DFT results

r2SCAN-D4//ωB97X-D3(BJ) predicts that the HfI4···Si(NH2)(OSiH3)3 reactant complex leading to Hf(NHSi(OSiH3)3)I3 and HI in the gas phase (singlet; second reactant: a molecular model of an amino group on oxide; surface modeled: silicon oxynitride) (remark: not checked against measurements) has a H(298 K) − ΣH(free reactants, 298 K) of -96.9 kJ/mol.
ωB97M-V/C-PCM//B3LYP-D4 predicts that Si-Si oxidation in Si(SiH3)F2-SiH3 (Si cluster model) by aqueous H2O2 + HF (stepwise oxidation by 1 molar preassociated etchant with 3 added explicit waters) (remark: this method missed its lab check) has a ΔGRC relative to isolated reactants (T = 25 °C) of 27.6 kJ/mol, a Gibbs free energy of the intermediate (adduct) relative to the separated reactants at 25 °C of 46.8 kJ/mol, a ΔG(25 °C) for separated reactants → TS2 (Si–Si and O–O cleavage with Si–O formation and H transfer) of 79.8 kJ/mol and a G(product complex) − G(separated reactants) at 25 °C of -531.7 kJ/mol.
B2GP-PLYP-D3(BJ)//ωB97X-D3(BJ) predicts that dissociative electron attachment to gas-phase CoS2 yielding CoS⁻ + S (remark: not checked against measurements; a ground state's spin is unsure) has a thermodynamic energy threshold E_thr at 0 K of 0.82 eV.
r2SCAN with HSE06 band edges + a polaron self-interaction correction predicts that Y on Ta's site in B-Ta2O5 (space group C2/c) (remark: a charge may not be stable; less sure for a partly filled d or f shell; the host's gap is unsure; the carriers probably lie mostly on the host's atoms) has a (−/2−) double acceptor level above the valence band of 1.18 eV and a (−/2−) double acceptor level below the conduction band of 3.56 eV.
RPBE on r2SCAN geometries gives Cu_W in a-WSi2 (averaged over sites) (remark: not checked against measurements; a learned potential made the glass; some hops differ from the host atom's; sites were chosen for an easy hop of the host's atom) a binding energy to a neighboring W vacancy (positive = attractive) of 0.24 eV and a vacancy-assisted diffusion activation energy measured from the W self-diffusion value (difference of migration barriers, less the binding to the vacancy) of -1.58 eV.
transition-state theory on PBEsol with r2SCAN+rVV10's prefactor predicts that an individual Co adatom on Cu(100) in the presence of 0.25 ML of coadsorbed I (remark: not checked against measurements; the added element's arrangement is assumed) has a single-path hopping rate in the most favorable direction at 25 °C of 1.6 s⁻¹, a single-path hopping rate in the most favorable direction at 100 °C of 480 s⁻¹, a single-path hopping rate in the most favorable direction at 250 °C of 320000 s⁻¹ and a single-path hopping rate in the most favorable direction at 400 °C of 1.2e+07 s⁻¹.
r2SCAN-D4//ωB97X-D3(BJ) predicts that the gas-phase dissociative electron attachment e⁻ + HfCpH2 → HfH2⁻ + Cp (remark: not checked against measurements) has a thermodynamic energy threshold E_thr at 0 K of 4.09 eV.
r2SCAN + harmonic transition-state theory predicts that an O vacancy near the interface of SiO2 on polar 4H-SiC surfaces (0.9 Å into the amorphous SiO2 from interface 1, the Si face, (0001), of 4H-SiC against SiO2, total charge +1, reaction: Si-H-Si → Si-Si + H on a nearby anion) (remark: one path at one site in one model; only H's modes are counted; no tunnelling; not checked against measurements) has a kf,H/kf,D at 125 °C of 2.0 and a kf,H/kf,D at 400 °C of 1.6.
ωB97M-V//ωB97X-D3(BJ) gives the gas-phase dissociation SiMe2(SMe)⁻ → SiMe(SMe) + CH3⁻ (remark: not checked against measurements) a dissociation energy (T = 0 K) of 3.37 eV.
r2SCAN + spin-orbit coupling + Boltzmann transport with a constant mean free path predicts that La3Ni3Zn (space group Cmcm) (r2SCAN-relaxed structure, a < b < c) (remark: the same calculation in r2SCAN missed its lab check; a component's sign depends on the scattering that is assumed) has an ordinary Hall effect (OHE) coefficient in a weak a-axis magnetic field at 295 K (negative for electrons) of -7.50 ×10⁻¹⁰ m³/C, a low-field ordinary Hall constant at 295 K for a field applied along the b direction (positive if hole-like) of 0.697 ×10⁻¹⁰ m³/C, a 295 K low-field ordinary Hall coefficient (B along c, electrons negative, holes positive) of -1.14 ×10⁻¹⁰ m³/C and a 295 K ordinary Hall coeff. (low field, avg. over directions, − for electrons, + for holes) of -2.65 ×10⁻¹⁰ m³/C.
rev-vdW-DF2 gives adsorbed SiCl2 on Co/Si-terminated CoSi2(110) (remark: this method missed its lab check) a surface binding energy of the adsorbate, Eb (negative if bound) of -2.17 eV and a formation energy E_f with respect to gaseous HCl, SiH4 and H2 of -2.37 eV.
LAK on r2SCAN geometries predicts that an O atom (neighbours Ga at 1.82 Å (which has 3 O), Ga at 1.84 Å (4 O), Zn at 1.99 Å (4 O); 3.02 Å from the defect) at an O vacancy (charge +1; the missing O was bonded to 1 In, 1 Ga and 1 Zn; nearest metals Zn at 1.7 Å, Ga at 2.1 Å, In at 2.5 Å, Ga at 3.2 Å and Ga at 3.5 Å) in amorphous InGaZnO4 (cooled at 270 K/ps) (remark: not checked against measurements; a learned potential made the glass; this form is never the stable one in HSE06) has a ¹⁷O a_iso of -22.2 MHz, a principal ¹⁷O HFCC (smallest in magnitude) of -11.1 MHz, a ¹⁷O hyperfine tensor eigenvalue of second-largest magnitude of -11.3 MHz and a principal ¹⁷O HFCC (largest in magnitude) of -44.3 MHz.